Computed values

RbBe4As2P [#12] was studied in optB88-vdW (remark: doubtful: it includes the strain energy of another functional's geometry), where its energy of mixing from RbBe4P3 and RbBe4As3 in the R-3m structure equals 12.01 meV/atom.

Within rMS-RPBEl, Bi substituting for Ge in Fe3Ge [Fm-3m] (1 in 8) (remark: doubtful: it includes the strain energy of another functional's geometry) is found to have a substitution energy of 2.6 eV.